La2MgNi3Sn4 (space group P-4m2) by r²SCAN → L* 74, CIELAB red-green coordinate a* -1, b* value 3, metric chroma C*ab 3
BaCaMg2Ni (space group P4/mmm) by r²SCAN → L* 77, CIELAB red-green coordinate a* -2, b* value 2, metric chroma C*ab 3
TiNbB3 (space group Cmcm) by r²SCAN → L* 77, CIELAB red-green coordinate a* -1, b* value 2, metric chroma C*ab 2
Ba2Zn3InAl4 (space group P-4m2) by r²SCAN → L* 79, CIELAB red-green coordinate a* 3, b* value -2, metric chroma C*ab 4
Mg4AuZn3 (space group R-3m) by r²SCAN → L* 95, CIELAB red-green coordinate a* -2, b* value 6, metric chroma C*ab 6
YAuZn11 (space group C2/m) by r²SCAN → L* 83, CIELAB red-green coordinate a* 2, b* value -2, metric chroma C*ab 3
Zr2NiAl3 (space group P63/mmc) by r²SCAN → L* 77, CIELAB red-green coordinate a* 0.00, b* value 3, metric chroma C*ab 3
LaPd4Sb (space group Cmmm) by r²SCAN → L* 77, CIELAB red-green coordinate a* 2, b* value 6, metric chroma C*ab 7
ScPd2Si (space group Cmcm) by r²SCAN → L* 76, CIELAB red-green coordinate a* -1, b* value 2, metric chroma C*ab 3
BiNi2Te2 (space group R-3m) by r²SCAN+rVV10 → L* 81, CIELAB red-green coordinate a* -1, b* value -3, metric chroma C*ab 3
AgSn (space group P21/m) by r²SCAN → L* 88, CIELAB red-green coordinate a* 0.00, b* value 1, metric chroma C*ab 1
MgZrRhPd (space group F-43m) by r²SCAN → L* 70, CIELAB red-green coordinate a* 1, b* value -3, metric chroma C*ab 3